Compound  Symmetry  Case  Functional  Remark  Result
trigonal Co2NiSi2  P3m1  -  GGA-PBEsol  -  average DOS within approximately ±0.2 eV of the Fermi level 0.756 states/eV per atom; Hill-averaged shear modulus GH 87.14 GPa; Young's modulus (Voigt–Reuss–Hill average) 230.4 GPa; elastic modulus C11 352.9 GPa; elastic modulus C12 189.9 GPa; elastic modulus C13 106.0 GPa
Rb2MgZnF6  Fm-3m  -  DFT-LDA  -  conduction-band effective mass 0.47 m_e
rhombohedral HgMgSe4Zn2  R3m  -  r²SCAN  without LO-TO splitting  ω_max(Γ) 308 cm⁻¹
monoclinic O8P2SrZr  C2/m  -  HSE  -  calculated direct band gap 5.913 eV
orthorhombic BaCaO6Pd2  Amm2  -  DFT-LDA  -  harmonic mean of the directional hole effective masses 2.378 m_e
rhombohedral Al3InN4  R3m  under biaxial strain of +2.4% in the (0001) plane  WC  -  calculated band-gap energy 1.51 eV
orthorhombic BrTeY  Pmmn  under biaxial strain of +2% in the (001) plane  HSE06+D3  -  lowest zone-centre optic mode frequency (negative when imaginary) 49.53 cm⁻¹
orthorhombic CuGa2Ni2RuV2  C222  -  GGA-PBEsol  -  unit-cell edge length a 5.359 Å; b 6.846 Å; c-axis length 5.380 Å; mass per unit volume 8.805 g/cm³; mean distance to the closest neighbouring atom 2.513 Å
hexagonal GeIn2Ni3  P6/mmm  -  HISS  -  bulk modulus K 132 GPa
trigonal NbS2Se2Sn  P-3m1  -  DFT-LDA  -  formation energy per atom -0.67 eV per atom
orthorhombic Al3N5Sc2  Imm2  -  PET-OMat-S (machine-learned potential)  -  V/N 12.1 A^3/atom
orthorhombic Cr3Ti  Immm  -  r²SCAN  -  average DOS within approximately ±0.2 eV of the Fermi level 0.807 states/eV per atom; average band velocity magnitude at EF 3.482 10⁵ m/s